First-principles data

According to rev-vdW-DF2, the band of the Ge-B stretch of BH2 bonded to Ge and Si (mixed with the bend of SiH bonded to B and two Si; one mode per cell) at the reacting site after the step BH3(g) → BH2* + H* (at the two atoms of one dimer (bare Si and bare Ge)) on (001) face of silicon (2×1 structure, rest of the surface covered with H) (simulation cell of 2.4 nm²) (remark: the product may have lower forms) has a harmonic wavenumber of 513 cm-1.